{"formula": "Si(100)-(2×1), with one H on each dimer atom", "case": "band of the antisymmetric deformation of CH3 bonded to O (4 modes per cell) at the reacting site after the step Si-H* + SiPh(OMe)3 → Si-SiPh(OMe)2* + MeOH, 1.2 nm² cell", "xc": "DFT-PBEsol", "remark": "not checked against measurements; the product may have lower forms", "infrared intensity (per cell, field normal to the surface) [km/mol]": 3.8}
{"formula": "α-alumina", "sg": "R-3c", "case": "W on the Al site, M_tot = 0 μ_B at q = -3, M_tot = 1 μ_B at q = -4", "xc": "DFT-r2SCAN", "remark": "one charge is never the lowest (negative U); a lower electronic state was found; an unsure charge correction; other motions may carry the capture; one vibration describes it poorly; a lower state was found; from an extrapolated curve; such barriers missed their lab check, and real ones can be far lower", "Marcus capture barrier (hole capture at charge -4) [eV]": 1.80}
{"formula": "pristine Rh(111)", "case": "band of the bend of CH bonded to two C and Rh (mixed with the C-C stretch of CH bonded to two C and Rh; the highest in wavenumber of 6 such; 2 modes per cell) at the reacting site after the step RuCp2 → Ru(C5H5)* + C5H5*, cell covering 1.0 square nanometres", "xc": "r2SCAN+rVV10", "remark": "not checked against measurements; the product may have lower forms", "infrared intensity (per cell, field normal to the surface) [km/mol]": 0.0}
{"formula": "hydroxylated monoclinic HfO2(-111), with 2.3 terminal OH and 2.3 bridging OH per nm²", "case": "band of the antisymmetric Hf-O stretch of O bonded to three Hf and Mo (mixed with the symmetric Mo-F stretch of F bonded to Hf and Mo; the 2nd highest in wavenumber of 3 such; one mode per cell) at the reacting site after the step O-MoF5* + H2O → O-MoF4(OH)* + HF (earlier: MoF6 binds at O-H and loses F as HF), 1.3 nm² cell", "xc": "rev-vdW-DF2", "remark": "such values missed their lab check in r2SCAN+rVV10; other bonds also changed, which the equation doesn't show; the product may have lower forms", "harmonic wavenumber [cm-1]": 524}
{"formula": "amorphous mixed oxide of indium, gallium and zinc in the atomic proportions 1:3:6", "case": "Zn atom (with a share of the trapped electrons; neighbours O at 1.98, 2.09 and 2.12 Å; nearest metal Zn at 2.55 Å; 1.58 Å from the defect) at an O vacancy (charge 0; the missing O was bonded to 1 In, 1 Ga and 2 Zn; nearest metals Zn at 1.6 Å, Zn at 1.7 Å, In at 2.2 Å, Ga at 2.4 Å and Zn at 2.8 Å)", "xc": "DFT-r2SCAN", "remark": "not checked against measurements; a learned potential made the glass; with the core hole its sign may differ", "initial-state Zn 1s binding-energy shift (relative to its element's mean in the defect-free film) [eV]": 0.65, "initial-state Zn 1s binding-energy shift (relative to the same atom without the defect) [eV]": 0.70}
{"formula": "lone W adatom on 3% biaxially compressed Ti(0001)", "xc": "transition-state theory on PBEsol", "remark": "not checked against measurements; a lower route may have been missed; functionals disagree on its spin; the clean slab's structure differs between functionals; the prefactor is assumed, and may be tenfold off", "rate per path of hopping in the easiest direction (25 °C) [s⁻¹]": 2.7e+08, "rate per path of hopping in the easiest direction (100 °C) [s⁻¹]": 2.5e+09, "rate per path of hopping in the easiest direction (250 °C) [s⁻¹]": 3.6e+10, "rate per path of hopping in the easiest direction (400 °C) [s⁻¹]": 1.6e+11}
{"formula": "the reaction CHOH* → CH* + OH* on Ir(111) precovered with 5.8 CH3C per nm²", "case": "1.03 nm² cell", "xc": "r2SCAN+rVV10//rev-vdW-DF2", "remark": "the same calculation in rev-vdW-DF2 missed its lab check on clean surfaces' barriers", "activation barrier from the adsorbed reactant [eV]": 0.57, "reverse activation barrier from the separately adsorbed products [eV]": 0.91, "energy of the transition state less that on the clean surface, both relative to the gas [eV]": 0.31}
{"formula": "clean monoclinic ZrO2(-111) surface", "case": "F atom (in C4F4; bonded to C; F-C 1.35 Å; one of 2 alike) of reacted hexafluorobutadiene (split into C4F4 (on O and Zr) and 2 × F (on Zr)), adsorbed at an areal density of 0.75/nm²", "xc": "HSE06 ΔSCF on r2SCAN+rVV10 geometries", "remark": "not checked against measurements; other products may be lower", "core-level F 1s binding-energy shift (relative to F bonded to C in gaseous C4F6, a weighted mean over 6 such atoms) [eV]": -2.17}
{"formula": "Mo(NH)Br4* → Mo(HBr)NBr3* on the Mo/N-terminated β-Mo2N(001) surface", "xc": "optB88-vdW//rev-vdW-DF2", "remark": "this method puts whole depositions too far uphill", "reaction energy (each species adsorbed separately) [eV]": 1.35}
{"formula": "the reaction RuCp2* → Ru(cyclo[CCHCHCHCH])(Cp)* + H* on Ru(10-15) precovered with 1.8 (Cp) per nm²", "case": "1.69 nm² cell", "xc": "rev-vdW-DF2", "remark": "this method missed its lab check on clean surfaces' barriers; an adsorbate's ring lies on the surface, and has nearly left its metal", "activation barrier from the adsorbed reactant [eV]": 0.37}
{"formula": "Ge(100)(2×1) with two H atoms per dimer (one on each Ge)", "case": "etch step (*Ge)2(*GeH)GeF + HCl(g) → (*Ge)2GeClF + *GeH2 (HCl breaking the Ge-Ge dimer bond), computational cell spanning 1.28 nm² in the surface plane", "xc": "transition-state theory on HSE06-D3(BJ)//r2SCAN+rVV10", "remark": "r2SCAN+rVV10 missed its lab check on barriers", "log10 of the rate constant of crossing the barrier in s⁻¹ (from the adsorbed state, 25 °C)": -12.9, "log10 of the rate constant of crossing the barrier in s⁻¹ (from the adsorbed state, 250 °C)": -1.8, "log10 of the rate constant of crossing the barrier in s⁻¹ (from the adsorbed state, 600 °C)": 4.1}
{"formula": "interfacial S replacing Co in the CSL-matched interface of bcc Ta(110) with B20 CoSi(001)", "case": "one solute atom per 1.15 nm², with Ta strained 2.7% and -3.2% to fit a 6:15 surface-cell match at 1° rotation", "xc": "DFT-r2SCAN", "remark": "not checked against measurements; an idealized interface, with no sites tried inside the Ta; r2SCAN probably overstates its magnetism; a lower, rearranged form isn't counted; the host has moments that may be an artifact; the interface was relaxed in a higher electronic state; the solute relaxes over 1 Å off that site", "segregation energy from a substitutional site in bulk CoSi (negative if bound) (most stable site) [eV]": -4.45}
{"formula": "iridium monosilicide (IrSi)", "sg": "Pnma", "case": "vacancy-mediated migration of Fe, substitutional on the Ir site, paired with an Ir vacancy, b < a < c setting", "xc": "optB86b-vdW on r2SCAN geometries", "remark": "the same calculation in r2SCAN missed its lab check; an upper bound", "activation energy of diffusion at a fixed vacancy concentration [eV]": 2.52}
{"formula": "V_O defect in the vicinity of the interface between Al2O3 and the As-terminated (001) surface of In0.5Ga0.5As", "case": "5.2 Å into the amorphous Al2O3 from interface 1, the upper As-terminated (001) face of In0.5Ga0.5As against Al2O3, total charge 0, reaction: the O vacancy + H2 → 2 H on its cations", "xc": "RPBE", "remark": "one path at one site in one model; not checked against measurements", "forward barrier [eV]": 0.44, "reverse barrier [eV]": 1.52, "reaction energy (final less initial state) [eV]": -1.09}
{"formula": "B4 zinc oxide", "case": "vacancy–Ag complex (V_Zn–Ag_Zn), charge +1, spin 1, about C1 symmetry, nucleus: Zn with 4 O at 1.94 to 2.02 Å, 3.97 Å from the atom with the most spin", "xc": "PBEsol on HSE06 geometries", "remark": "the ground state is unsure; the isotropic part lacks core polarization", "isotropic ⁶⁷Zn hyperfine coupling a [MHz]": -7.60, "axial ⁶⁷Zn hyperfine coupling b (A∥ = a + 2b) [MHz]": -1.14}
{"formula": "zirconium silicate (ZrSiO4)", "sg": "I41/amd", "case": "B on the Si site", "xc": "DD-RSH-CAM", "remark": "this method missed its lab check", "transition level above valence band (+1/0) [eV]": 2.12, "transition level below conduction band (+1/0) [eV]": 5.88, "transition level above valence band (0/-1) [eV]": 2.46, "transition level below conduction band (0/-1) [eV]": 5.54}